TiTa (R-3m)
functional: GGA-PBE
remark: doubtful: it includes the strain energy of another functional's geometry
relative total energy (P3m1 phase taken as zero): -11.08 meV per atom

Y3ScO6 (Cmc21)
functional: TPSS
remark: doubtful: it includes the strain energy of another functional's geometry
relative total energy (P3m1 phase taken as zero): -32.18 meV per atom

L11 CuPt
functional: MEAM (force field)
relative total energy (P3m1 phase taken as zero): -54.70 meV per atom

B2 AgMg
functional: LAK
remark: doubtful: it includes the strain energy of another functional's geometry
relative total energy (P3m1 phase taken as zero): -105.5 meV per atom

CuAu-ordered GaInSb2
functional: GGA-PBE
relative total energy (P3m1 phase taken as zero): -17.02 meV per atom

In2PAs (No. 115)
functional: r²SCAN
relative total energy (P3m1 phase taken as zero): -6.33 meV per atom

ZnCoO2 (No. 166), started as C2/m
functional: PBE+U
remark: doubtful: it includes the strain energy of another functional's geometry
relative total energy (P3m1 phase taken as zero): 90.13 meV per atom

Zn2SSe (No. 160)
functional: GGA-PBE
relative total energy (P3m1 phase taken as zero): -1.47 meV per atom

SiSn (No. 194)
functional: PET-OMat-S (machine-learned potential)
relative total energy (P3m1 phase taken as zero): 227.4 meV per atom

4H-SiC (P63mc), started as P63mc
functional: WC
remark: doubtful: it includes the strain energy of another functional's geometry
relative total energy (P3m1 phase taken as zero): -0.85 meV per atom

wurtzite SiGe (No. 186)
functional: revTPSS
relative total energy (P3m1 phase taken as zero): 18.47 meV per atom

chalcopyrite SnZnAs2
functional: PBE+D3(BJ)
relative total energy (P3m1 phase taken as zero): -48.08 meV per atom

CuAu-I ordered InGaAs2 (P-4m2)
functional: vdW-DF2
relative total energy (P3m1 phase taken as zero): -22.36 meV per atom

NaSbTe2 (No. 166)
functional: r²SCAN
relative total energy (P3m1 phase taken as zero): -121.7 meV per atom

wurtzite ZnS (P63mc)
functional: GGA-PBE
remark: doubtful: it includes the strain energy of another functional's geometry
relative total energy (P3m1 phase taken as zero): 2.17 meV per atom

SnGe (No. 186)
functional: GGA-PBEsol
relative total energy (P3m1 phase taken as zero): -31.35 meV per atom